Computed values

interstitial hydrogen near the GeO$_{2}$/Ge(001) heterointerface, 1.7 Å into the amorphous GeO2 from interface 1, bonded to 1 O at charge +1, bonded to 1 H at charge -1 / HSE06 (remark: one site in one model; shallow levels aren't counted; its rebonding leaves an atom further out short of a bond; the defect moves or rebonds away from this site; its depth differs with its charge) / stable charge with the Fermi level at the VBM of Ge 1 e / stable charge with the Fermi level at the CBM of Ge -1 e